First-principles data

HSE06 gives Nb2S5 (I4/mmm) a theoretical band gap of 0.00 eV. PBE0@PBE gives a two-dimensional crystal of BiGaSeTe2 (on the lattice of BiSbSeTe2) a theoretical band gap of 2.34 eV. HSE06@PBE predicts that Al6PAs3Sb2 (Cm) (at 4 GPa) has a theoretical band gap of 1.27 eV. GW (G0W0 from PBE) predicts that GaYN2 (P3m1) has a theoretical band gap of 1.70 eV. HSEsol predicts that rutile TiO2 (P42/mnm) (-2% biaxial strain in the (001) plane) has a theoretical band gap of 3.32 eV. In experiments on unstrained TiO2 (rutile, P42/mnm), the band gap is 3.0 eV (direct). PBEsol predicts that antimony trioxide (Pccn) (+0.5% biaxial strain in the (010) plane) has a theoretical band gap of 2.00 eV. Experimentally, unstrained Sb2O3 (orthorhombic, Pccn) has an optical gap of 3.3 eV. r2SCAN0 gives Li2PdSe2 (Immm) a theoretical band gap of 2.09 eV. HSE06@PBE gives MgZnSSe (R3m) (on the lattice of CdZnSSe) a theoretical band gap of 2.79 eV. HSE06@PBE gives Ga2S2Te (I41md) (at 4 GPa) a theoretical band gap of 2.46 eV. HSE06@PBE predicts that InAlO3 (R3m) (-2.25% biaxial strain in the (10-10) plane) has a theoretical band gap of 3.73 eV. PBEsol predicts that LiMg2 (P6_3/mmc) (-2% uniaxial strain along [0001]) has a theoretical band gap of 0.00 eV. PBE gives CdHg3SeTe3 (P4/mmm) a theoretical band gap of 0.00 eV. HSE06@PBE gives SiWO5 (I4mm) a theoretical band gap of 3.50 eV. PBE+D4 predicts that YbC6 (P6_3/mmc) (-1.5% biaxial strain in the (0001) plane) (remark: 4f levels left out) has a theoretical band gap of 0.00 eV. In the lab, unstrained YbC6 (P63/mmc) shows a band gap of 0 eV (a metal, no gap). GW (G0W0 from PBEsol) predicts that AlB3N3P (Pmm2) (at 1.5 GPa) has a theoretical band gap of 2.16 eV. PBEsol gives HfNbTi2O8 (Cmm2) (+3% shear strain between [100] and [001]) a theoretical band gap of 0.00 eV.